We ran TM on hexagonal TiZr$_3$Hf$_2$N$_6$ [P-62m, hexagonal] and found that its electronic density of states near the Fermi level (within about 0.4 eV) is 0.303 states/eV per atom.
We ran hybrid DFT (HSE06) on tetragonal Rh$_2$WMg [P4/mmm, tetragonal] ((100) biaxial strain, ε$_∥$ = +4.5%, ε$_⊥$ = 0) and found that its theoretical VBM–CBM gap is 0.0 eV.
When tetragonal AlCaSr$_2$ [P4mm, tetragonal] is calculated with hybrid DFT (HSE06), the ΔE$_f$ is -0.1 eV atom⁻¹.
We ran PBE0 on tetragonal Al$_2$SbAs [P-4m2, tetragonal] (1:1 superlattice) and found that its theoretical VBM–CBM gap is 2.0 eV.